DFT results

With r²SCAN+rVV10, we obtain for an extra hydrogen atom in an interstitial position near the boundary between Al2O3 (amorphous) and WSe2 (monolayer) (0.4 Å into monolayer WSe2 from interface 2, bonded to 1 O in charge state +1 and to 1 Al in charge state -1) (remark: one site in one model; includes a wider rearrangement of the stack; not converged with the cell's size; its depth differs with its charge; the same calculation in HSE06 missed its lab check) a (+1/-1) charge transition level above the VBM of monolayer WSe2 of 1.23 eV.
Calculations on an extra hydrogen atom in an interstitial position near the boundary between HfO2 (amorphous) and WSe2 (monolayer) (depth of 5.6 Å in amorphous HfO2 from interface 2, 1 O neighbor(s) in charge state +1, 3 Hf neighbor(s) in charge state -1) with HSE06+D3(BJ) (remark: one site in one model; one charge is only metastable; this method missed its lab check) yield a (+1/0) charge transition level above the VBM of monolayer WSe2 of 3.49 eV, a (+1/0) charge transition level relative to the monolayer WSe2 CBM, measured downward of -1.74 eV, a (+1/0) charge transition level above the VBM of amorphous HfO2 of 5.80 eV, an Ec − E(+1/0), amorphous HfO2 of -0.24 eV, a (0/-1) charge transition level above the VBM of monolayer WSe2 of -0.25 eV and a (0/-1) charge transition level relative to the monolayer WSe2 CBM, measured downward of 2.00 eV.